According to PBEsol on rescaled r2SCAN geometries, interstitial He in Ir (space group Fm-3m) (under 1 bar of He, if no compound forms) (remark: not checked against measurements) has a log₁₀ solubility of He (He/host atomic ratio) at 100 °C of -94.1, a log₁₀ solubility of He (He/host atomic ratio) at 400 °C of -54.4 and a log₁₀ solubility of He (He/host atomic ratio) at 800 °C of -36.0.

According to PBEsol on rescaled r2SCAN geometries, interstitial He in CuAl2 (space group I4/mcm) (under 1 bar of He, if no compound forms) (remark: not checked against measurements) has a log₁₀ solubility of He (He/host atomic ratio) at 100 °C of -36.9, a log₁₀ solubility of He (He/host atomic ratio) at 400 °C of -23.3 and a log₁₀ solubility of He (He/host atomic ratio) at 800 °C of -17.0.

At the PBEsol on rescaled r2SCAN geometries level, the He interstitial in tantalum nitride (space group P6̄m2) (He partial pressure 1 bar, compound phases not considered) (remark: not checked against measurements) shows a log₁₀ solubility of He (He/host atomic ratio) at 100 °C of -74.9, a log₁₀ solubility of He (He/host atomic ratio) at 400 °C of -44.6 and a log₁₀ solubility of He (He/host atomic ratio) at 800 °C of -30.6.

At the DFT (r2SCAN) level, the He interstitial in titanium nitride (space group Fm3̄m) (He partial pressure 1 bar, compound phases not considered) (remark: not checked against measurements) shows a log₁₀ solubility of He (He/host atomic ratio) at 100 °C of -75.8, a log₁₀ solubility of He (He/host atomic ratio) at 400 °C of -45.0 and a log₁₀ solubility of He (He/host atomic ratio) at 800 °C of -30.7.

According to r2SCAN+rVV10 on rescaled r2SCAN geometries, interstitial He in Rh (space group Fm-3m) (under 1 bar of He, if no compound forms) (remark: not checked against measurements) has a log₁₀ solubility of He (He/host atomic ratio) at 100 °C of -75.6, a log₁₀ solubility of He (He/host atomic ratio) at 400 °C of -44.3 and a log₁₀ solubility of He (He/host atomic ratio) at 800 °C of -29.7.

At the RPBE on rescaled r2SCAN geometries level, interstitial He in NiSi (space group Pnma) (under 1 bar of He, if no compound forms) (remark: not checked against measurements) shows a log₁₀ solubility of He (He/host atomic ratio) at 100 °C of -59.3, a log₁₀ solubility of He (He/host atomic ratio) at 400 °C of -35.9 and a log₁₀ solubility of He (He/host atomic ratio) at 800 °C of -25.1.